Simulation summary

Within HSEsol, Y2CoCrO6 (R-3) is found to have a calculated band gap of 3.1 eV.

LaNi2S4 (No. 88) (alternating spin-up and spin-down (110) planes) was studied in r2SCAN meta-GGA, where its density of electronic states g(E) within roughly 0.4 eV on either side of the Fermi level equals 0.532 states/eV per atom, its spin polarization ratio near the Fermi energy equals -27.87 % and its maximum site-projected spin moment equals 0.733 Bohr magnetons.